CaLiBi (I4/mmm) / HSE06 / density of states within about 0.2 eV of the Fermi level 0.176 states/eV per atom
orthorhombic HfN₂TiZr₂ (No. 38) / LDA / density of states within about 0.2 eV of the Fermi level 0.523 states/eV per atom
rock-salt GaN (Fm-3m) / HSE06 / theoretical band gap 1.88 eV; vs expt.: GaN (wurtzite, P63mc): band gap 3.4 eV (at Γ)
monoclinic I₂MoO₂ (No. 15), at 2 GPa / r2SCAN+rVV10 / lowest optical phonon at the zone centre (negative if imaginary) 43.54 cm⁻¹
Li2HfCl6 (P-31m) / LDA / volume 20.3 Å³/atom
CaPbTe2 (R-3m) / r2SCAN / hole mass (harmonic mean over directions) 0.283 m_e
tetragonal AuNi₂Si (No. 123) / r2SCAN / resistivity times mean free path, ρλ (in the basal plane) 8.284 10⁻¹⁶ Ω m² / resistivity times mean free path, ρλ (along c) 12.75 10⁻¹⁶ Ω m²
monoclinic Co₂IrRuSc₂ (No. 12) / PBEsol+DMFT / largest lasting moment of a d shell in the paramagnet 0.466 μB / largest instantaneous moment of a d shell 1.540 μB / mass enhancement of the quasiparticles 1.507